Calculations on a nickel-for-titanium substitution in anatase titanium dioxide (charge -2, spin 1, about D2d symmetry, nucleus: Ni with 6 O at 2.01 to 2.09 Å, part of the defect and with the most spin) with hybrid DFT (HSE06) (remark: transition-metal guests' couplings missed their lab check; the orbital term is left out, and may be large) yield a ⁶¹Ni anisotropic hyperfine coupling (A_∥ − A_iso)/2 of 0.15 MHz.

Calculations on a nickel-for-zirconium substitution in m-zirconia (charge +2, spin 1, about C1 symmetry, nucleus: Ni with 6 O at 1.84 to 2.00 Å, part of the defect, 1.92 Å from the atom with the most spin) with hybrid DFT (HSE06) (remark: transition-metal guests' couplings missed their lab check; a lower, rearranged state exists; the orbital term is left out, and may be large) yield a ⁶¹Ni anisotropic hyperfine coupling (A_∥ − A_iso)/2 of 0.80 MHz.

With PBEsol on HSE06 geometries, we obtain for substitutional nickel in cubic diamond (carbon) (charge -1, spin 3/2, about Td symmetry, nucleus: Ni with 4 C at 1.77 Å, part of the defect and with the most spin) (remark: transition-metal guests' couplings missed their lab check; the orbital term is left out, and may be large) a ⁶¹Ni anisotropic hyperfine coupling (A_∥ − A_iso)/2 of 0.00 MHz.

Calculations on a nickel-for-silicon substitution in sinoite (disilicon dinitride oxide) (charge -1, spin 3/2, about C1 symmetry, nucleus: Ni with 1 O at 1.78 Å and 3 N at 1.87 to 1.88 Å, part of the defect and with the most spin) with DD-PBE0 on HSE06 geometries (remark: transition-metal guests' couplings missed their lab check; the orbital term is left out, and may be large) yield a ⁶¹Ni anisotropic hyperfine coupling (A_∥ − A_iso)/2 of -9.63 MHz.